DFT results

With HSE06 on r2SCAN geometries, we obtain for an O atom (bonded to 2 Ga and 1 Zn; 3.61 Å from the defect) at an O vacancy holding one H (charge +1; as H on metal; the missing O was bonded to 2 In and 1 Ga; nearest metals Ga at 1.9 Å, In at 2.4 Å, In at 2.9 Å, Zn at 3.3 Å and Zn at 4.0 Å) in low-density non-crystalline InGaZnO₄ (mass density 4.75 g/cm³) (remark: such values missed their lab check; a learned potential made the glass) a quadrupole coupling C_Q of ¹⁷O of 5.60 MHz.